{"formula": "ordered Sr₀.₅Ca₀.₅MnBi₂", "sg": "P4mm, no. 99", "case": "-2.4% uniaxial deformation along [100]", "xc": "DFT-PBE", "remark": "not the ground state", "spin polarisation near the Fermi level [%]": -28.32, "largest atomic spin magnetic moment [μB]": 3.782, "strain energy per atom [meV/atom]": 3.056, "uniaxial normal stress (compression negative) [GPa]": -1.279}
{"formula": "Mn₂NH", "sg": "R-3m, no. 166", "case": "lattice fixed to that of Mn₂NF", "xc": "DFT-PBE", "remark": "doubtful", "spin polarisation near the Fermi level [%]": 7.52}
{"formula": "CoAl", "sg": "Pm-3m", "case": "on the lattice of RuAl", "xc": "DFT-r2SCAN", "remark": "doubtful", "spin polarisation near the Fermi level [%]": 40.46, "ν_VRH": 0.134}
{"formula": "intermetallic Mn₂CoPd", "sg": "P4/mmm, no. 123", "xc": "DFT-PBEsol", "remark": "doubtful", "spin polarisation near the Fermi level [%]": 53.36}
{"formula": "C15 Fe₂Zr", "xc": "DFT-PBEsol", "spin polarisation near the Fermi level [%]": -14.39, "largest atomic spin magnetic moment [μB]": 1.736, "expt.": "ordered moment = 1.56 μB (MgCu2 type, for Fe)"}
{"formula": "AuAgCo2In2", "sg": "P-6m2", "xc": "DFT-PBE", "remark": "not the ground state", "spin polarisation near the Fermi level [%]": -61.17, "largest atomic spin magnetic moment [μB]": 1.470}
{"formula": "Pr2MoN2O2", "sg": "P-6m2", "case": "at 2.5 GPa", "xc": "DFT-r2SCAN", "remark": "doubtful", "spin polarisation near the Fermi level [%]": 91.68}
{"formula": "ZnCuGe₂O₆", "sg": "R3, no. 146", "case": "lattice fixed to that of CuZnSn₂O₆", "xc": "DFT-PBE", "spin polarisation near the Fermi level [%]": -96.82}
{"formula": "barium ruthenium niobium oxide (Ba₂RuNbO₆)", "sg": "P4/mmm, no. 123", "xc": "DFT-r2SCAN", "remark": "doubtful", "spin polarisation near the Fermi level [%]": -72.83}
{"formula": "Fe3Pd4Ni2Si3", "sg": "P-3m1", "case": "on the lattice of Fe3Co4Ni2Si3", "xc": "AM05", "spin polarisation near the Fermi level [%]": -50.12, "largest atomic spin magnetic moment [μB]": 2.172}
{"formula": "lithium ruthenium palladium oxide (Li₃Ru₃PdO₈)", "sg": "R-3m, no. 166", "xc": "DFT-PBEsol", "spin polarisation near the Fermi level [%]": -56.25, "largest atomic spin magnetic moment [μB]": 0.702}
{"formula": "Ba2RuSnO6", "sg": "P4/mmm", "xc": "DFT-PBE", "remark": "doubtful", "spin polarisation near the Fermi level [%]": -34.16, "largest atomic spin magnetic moment [μB]": 1.385}
{"formula": "Cs2RhCl3I3", "sg": "R3m", "xc": "DFT-PBEsol", "remark": "doubtful: the smearing may have much effect on the result", "spin polarisation near the Fermi level [%]": -59.00, "largest atomic spin magnetic moment [μB]": 0.412}
{"formula": "hafnium molybdenum sulfide (HfMoS₄)", "sg": "P-4m2, no. 115", "xc": "DFT-PBEsol", "spin polarisation near the Fermi level [%]": 8.99}
{"formula": "ordered Co₂Si₀.₇₅Ge₀.₂₅", "sg": "Pm, no. 6", "xc": "WC", "spin polarisation near the Fermi level [%]": -6.98, "largest atomic spin magnetic moment [μB]": 0.325}
{"formula": "intermetallic Pd₂Ni₅", "sg": "R-3m, no. 166", "case": "ferromagnetic configuration", "xc": "DFT (LDA)", "spin polarisation near the Fermi level [%]": -63.55, "largest atomic spin magnetic moment [μB]": 0.762}
{"formula": "intermetallic Fe₂Co₃Ag₃", "sg": "P4mm, no. 99", "xc": "LAK", "remark": "doubtful", "spin polarisation near the Fermi level [%]": -67.01}
{"formula": "strontium zirconium ruthenium oxide (Sr₂ZrRuO₆)", "sg": "P4/mmm, no. 123", "xc": "DFT (LDA)", "spin polarisation near the Fermi level [%]": 5.65}
{"formula": "CrWCN", "sg": "R3m", "xc": "DFT-PBE", "remark": "doubtful", "spin polarisation near the Fermi level [%]": -75.19}
{"formula": "copper cadmium tin oxide (Cu₂CdSnO₄)", "sg": "P-3m1, no. 164", "case": "at a pressure of 5 GPa", "xc": "DFT-r2SCAN", "remark": "doubtful", "spin polarisation near the Fermi level [%]": -76.11}
{"formula": "cubic perovskite BaRuO3", "sg": "Pm-3m", "case": "+2% uniaxial strain along [111]", "xc": "DFT-r2SCAN", "spin polarisation near the Fermi level [%]": -52.99}
{"formula": "vanadium aluminum selenide (V₄AlSe₈)", "sg": "F-43m, no. 216", "xc": "WC", "remark": "doubtful: the average over energy may be far from the value at the Fermi level itself, and can even change the other way", "spin polarisation near the Fermi level [%]": -22.99}
{"formula": "intermetallic Fe₂IrNi₅", "sg": "I4/mmm, no. 139", "xc": "DFT-PBE", "spin polarisation near the Fermi level [%]": -38.04, "largest atomic spin magnetic moment [μB]": 2.949}
{"formula": "MnCoNi6", "sg": "P4/mmm", "case": "+1.6% biaxial strain in the (001) plane", "xc": "DFT-PBEsol", "spin polarisation near the Fermi level [%]": -66.24, "largest atomic spin magnetic moment [μB]": 3.211, "strain energy per atom [meV/atom]": 4.205, "mean biaxial stress (tension positive) [GPa]": 4.277}